compound  symmetry  case  functional  remark  formation enthalpy [eV per atom]  experiment
NbW3  Pm-3m  -  PBE  -  0.5  -
cubic BGa3P4  P-43m, No. 215  -  SCAN  doubtful: it includes the strain energy of another functional's geometry  -0.3  -
tetragonal Ga2N4ScY  P4mm, No. 99  -  LDA  -  -1.2  -
trigonal Al2CNW4  P-3m1, No. 164  -  PET-MAD-S 1.6 (machine-learned potential)  -  0.0  -
TiWIrAl  F-43m  -  PET-MAD-S 1.6 (machine-learned potential)  -  -0.4  -
tetragonal BiKMg  P4/nmm, No. 129  -  WC  doubtful: it includes the strain energy of another functional's geometry  -0.5  -
Sc2BC2  I4/mmm  -  PBEsol  -  -0.6  -
tetragonal C2HfNb  P4/mmm, No. 123  1 + 1 superlattice  RPBE  -  -0.8  -
β-CN2Sr  -  -  r2SCAN  -  -1.0  CN2Sr (phase not stated): formation enthalpy = -72.5 kcal/mol (298 K)
Ti3HfCN3  P4mm  -  SevenNet-0 (machine-learned potential)  -  -1.6  -
trigonal GeSSe  P3m1, No. 156  -  PET-OMat-S+D3(BJ) (machine-learned potential)  -  -0.2  -
rhombohedral AlNi  R-3m, No. 166  -  LDA  -  -0.4  AlNi (B2, Pm-3m): formation enthalpy = -120 kJ/mol